Calculated properties

PBEsol ΔSCF on HSE06 geometries gives an N atom (bonded to 3 Si at 1.74 to 1.85 Å; 3.0 Å from the defect's centre; 2.0 Å into the amorphous Si4O5N2 from the interface) at an N vacancy (charge +1; 1.6 Å into the amorphous Si4O5N2 from the interface) in a stack of Si4O5N2 on Si(001) (remark: atoms' shifts narrowly missed their lab check; one small model of the interface) a N 1s chemical shift from the average binding energy in the bulk-like region of the amorphous Si₄O₅N₂ in the absence of the defect of 0.14 eV, a N 1s initial-state shift with respect to the average binding energy in the interior of the amorphous Si₄O₅N₂ without the defect of 0.83 eV and a screening contribution to the N 1s binding-energy shift with respect to the average inside the a-Si₄O₅N₂ without the defect of -0.69 eV.

HSE06 predicts that B on Al's site next to Li on Al's site in wurtzite AlN (space group P63mc) (charge -1, spin 1/2, about C1 symmetry, nucleus: N with 4 Al at 1.88 to 1.90 Å, 2.93 Å from the atom with the most spin) has a l = 1 component of the spin population in the atom's PAW sphere of 0.017 electrons.

r2SCAN predicts that Ge-site-doped SiGe (F-43m) with 3.7×10²⁰ Be atoms per cm³ (1.56% of that sublattice) (neutral dopants arranged periodically in an ordered alloy, fixed undoped r2SCAN cell, without spin-orbit interaction) (remark: not checked against measurements) has a VBM position above EF of 0.272 eV and an EC − EF of 0.980 eV.

PBEsol predicts that cubic rocksalt (B1) Al₀.₆₇Sc₀.₃₃N with zinc and titanium substituting 2.08% and 2.08% of the cations, respectively (no applied stress, one SQS realization with cell contents Al₃₀Sc₁₆TiZnN₄₈) (remark: the same calculation in r2SCAN+rVV10 missed its lab check) has an energy relative to the wurtzite phase of 28.3 meV per formula unit.

HSE06 predicts that In-site Hf near the a-HfO₂/a-In₂O₃ interface (6.6 Å from interface 1 in a-In₂O₃, coordinated by 6 O) (remark: one site in one model; shallow levels aren't counted) has a q for E_VBM ≤ EF ≤ E_CBM in a-In₂O₃ of 1 e.

PBE0-D3(BJ)/SMD//B3LYP-D4 gives Ge-Si bond oxidation by H₂O₂ + HCl in water (SiGe, cluster model GeH₂(SiH₃)-SiH₃) (one-step oxidation mechanism, with 3 additional explicit waters, etchant as a preformed complex at 1 M) (remark: this method missed its lab check) a free-energy barrier relative to infinitely separated reactants, Ge-O forms, Si-O forms, Ge-Si breaks, O-O breaks, 2 H transfers, 25 °C of 123.4 kJ/mol.

binary-encounter-Bethe (BEB) theory on G0W0 levels//ωB97X-D3(BJ) predicts that gaseous TeCl(NEt2) (name: chloro(diethylamido)tellurium) (remark: not checked against measurements) has an energy of the electron-impact ionisation cross-section maximum of 67 eV.

r2SCAN+rVV10 gives EtSH adsorbed on amorphous Si3N4 with 4.3 F and 4.3 NH per nm² (coverage 0.86 per nm², intact) (remark: not checked against measurements; one small patch, and a learned potential made the glass; the surface is metastable, as it has a lower form) an E_ads (negative for stable adsorption) of -0.58 eV.

DD-RSH-CAM predicts that a Pd-on-La substitution in rhombohedral perovskite lanthanum aluminate (remark: less sure for a partly filled d or f shell; r2SCAN misplaces the host's 4f levels; the host's gap may be too wide) has a (2−/3−) defect level above the top of the valence band of 4.83 eV and a (2−/3−) defect level below the bottom of the conduction band of 1.58 eV.

r2SCAN gives a pair made of a N-on-O substitution and a Ca-on-Zr substitution in monoclinic zirconia (space group P2₁/c) (charge +3, on the O site with 3 Zr at 2.05 to 2.16 Å, atom: Ca with 6 O at 2.15 to 2.35 Å, part of the defect) a QTAIM atomic charge of Ca in the ground state of 1.56 e.

DD-RSH-CAM predicts that a B-on-Sb substitution in cubic Al₈SbAs₇ (space group F4̄3m) (atomically ordered alloy) (remark: may be too deep; unreliable, as a larger cell changes the relaxation energy greatly) has a Franck–Condon shift for electron capture at charge -1 of 0.28 eV and an average vibrational quantum for electron capture by a centre of charge -1 of 47 meV.

r2SCAN+rVV10//rev-vdW-DF2 gives CCCH₂CHC(O)O* → CCCH₂CC(O)O* + H* on Ir(100) (remark: not checked against measurements) a ΔEr (each adsorbed species calculated separately) of -0.23 eV.

r2SCAN gives a pair made of H in an interstitial position and a Si-on-La substitution in A-type lanthanum oxide (charge -2, C1 symmetry, local vibrational mode: the 3rd highest of 5) (remark: the structure may be metastable in r2SCAN) a harm. freq. of 814 cm^-1.

PBE0-D3(BJ) on r2SCAN+rVV10 geometries gives the reaction Hf-O + HCl → Hf-Cl + H-O of one molecule with one Hf-O bond in amorphous phase of HfAl₂O₅ (lowest among the bonds of this kind examined) (remark: the same calculation in r2SCAN+rVV10 missed its lab check on reaction energies; a learned potential made the glass; the search is unsure in glasses with a metal; the attacked bond doesn't fully break) a reaction energy ΔE referenced to the isolated molecule and the bare glass, negative if favorable of -0.79 eV.

r2SCAN ΔSCF on r2SCAN+rVV10 geometries gives a surface O atom (bonded to H and Hf, and to Mg of the adsorbate; 0.2 Å below the adsorbate-free surface's top heavy atom) beside the adsorbed product of the step O-H* + MgCp2 → O-Mg(C5H5)* + CpH on hydroxylated monoclinic HfO2(-111), with 2.3 terminal OH, 2.3 bridging OH and 2.3 H2O per nm² (coverage 0.76 per nm²) (remark: its lab check passed, but had no case like this; the product may have lower forms) an O 1s core ionization energy (relative to the vacuum level of the surface with no adsorbate, calibrated using one experimental peak) of 536.27 eV, an O 1s BE shift from the substrate signal of 1.53 eV, an O 1s BE shift from the substrate line (initial-state part only) of 0.33 eV and a final-state contribution to the O 1s core-level shift relative to the substrate peak of 1.20 eV.

r2SCAN predicts that vacancy-assisted Bi migration in hexagonal molybdenum phosphide (MoP) (space group P6̄m2) (substitutional on the P site, paired with V_P) has a net Bader charge of the Bi atom in the transition state of -0.13 e, a transition-state bismuth magnetic moment of 0 μB, a saddle-point relaxation volume of 11.5 Å3, a minimum Bi-Mo distance at the transition state of 2.50 Å and a minimum Bi-P distance at the transition state of 2.58 Å.

HSE06 predicts that an O vacancy with added H and F near the a-HfO₂/a-SiO₂ interface (0.3 Å into the a-HfO₂ from interface 1) (remark: one site in one model; a metastable level; this method missed its lab check) has a thermodynamic charge-state transition energy (+1/0) measured from the valence band top of amorphous HfO₂ of 1.27 eV and a thermodynamic charge-state transition energy (-1/-2) measured from the valence band top of amorphous HfO₂ of 4.12 eV.

HSE06 on r2SCAN geometries gives an O atom (bonded to 1 In, 1 Ga and 2 Zn; 2.72 Å from the defect) at an O vacancy holding one H (charge -1; as H on metal; the missing O was bonded to 2 In and 1 Ga; nearest metals Ga at 1.6 Å, In at 1.6 Å, In at 2.8 Å, Ga at 3.2 Å and Zn at 3.5 Å) in non-crystalline In–Ga–Zn oxide with [In]:[Ga]:[Zn] = 2:1:2 (remark: such values missed their lab check; a learned potential made the glass; it may ionize in a larger cell; metals trap two of the electrons, and in HSE06 such forms are almost never as stable as charge +1) a ¹⁷O NMR quadrupolar coupling parameter C_Q of -1.90 MHz.

HSE06 on r2SCAN geometries gives an O atom (bonded to 3 In; 3.97 Å from the defect) at an O vacancy (charge +2; the missing O was bonded to 3 In and 1 Zn; nearest metals Zn at 1.3 Å, In at 2.3 Å, In at 2.4 Å, In at 2.9 Å and Zn at 3.2 Å) in a-In-Zn-O (cation ratio In:Zn = 5:1) (remark: such values missed their lab check; a learned potential made the glass; includes a lasting rearrangement of the glass) a ¹⁷O NMR quadrupolar coupling parameter C_Q of 5.18 MHz.

DD-RSH-CAM predicts that a Ga-on-Y substitution in YAG (YAG) (space group Ia3̄d) (remark: the carriers may be the host's own; a charge may not be stable; a further charge may be stable) has an upper limit of the stable charge-state range of 2 e.

LC-ωPBE-D3(BJ)/SMD//B3LYP-D4 with no outer waters gives the aqueous equilibrium [Bi(H2O)8]³⁺ + C10H12N2O8⁴⁻ ⇌ [Bi(C10H12N2O8)(H2O)2]⁻ + 6 H2O (ligand, in any protonation state: ethylenediaminetetraacetate) (remark: the same calculation in ωB97M-V/SMD missed its lab check; the method's mean absolute error on like measurements is 10.4 log units) a log stability constant (log₁₀ K) at 25 °C of 61.7.

r2SCAN (VASP) gives interstitial Cu at the I2 stacking fault on (0001) in CdSe (space group P63mc) (charge +1) a copper Bader net charge at the most energetically favourable site within the fault of 0.3 e, a closest copper–selenium contact at the energetically preferred site inside the fault of 2.446 Å, a copper Bader net charge away from the fault (bulk-like site) of 0.3 e and a minimum Cu–Se distance far from the fault plane of 2.445 Å.

LDA predicts that the Ruddlesden-Popper phase Sr₅Ti₄O₁₃ with 4 Ba substituted for Sr in a cell of 2 formula units (lowest arrangement found, stress-free, space group Fmm2, the ideal Ruddlesden-Popper cell's axes a ≤ b) (remark: the same calculation in r2SCAN+rVV10 missed its lab check; functionals disagree on how polar it is; the cell is polar, so this may be a frozen ferroelectric's response) has a soft-mode frequency along the a axis of 48 cm^-1, an ω_soft (E ∥ b) of 48 cm^-1, a soft-mode wavenumber along c of 183 cm^-1, a relative contribution of the soft mode to the lattice dielectric constant along a of 0.40, a soft-mode share of the b-axis lattice permittivity of 0.40 and a ratio of the soft-mode dielectric strength to the ionic permittivity along c of 0.13.

LAK on r2SCAN geometries gives an O atom (bonded to 2 Ga and 1 Zn; 3.18 Å from the defect) at an O vacancy holding one H (charge +1; as H on metal; the missing O was bonded to 3 Ga; nearest metals Ga at 1.6 Å, Ga at 1.9 Å, Ga at 3.0 Å, Ga at 3.2 Å and Ga at 3.6 Å) in a-Ga-Zn-O (cation ratio Ga:Zn = 5:1) (remark: such values missed their lab check; a learned potential made the glass; includes a lasting rearrangement of the glass; the sign means little, as η is near 1) a ¹⁷O NMR quadrupolar coupling parameter C_Q of 5.25 MHz.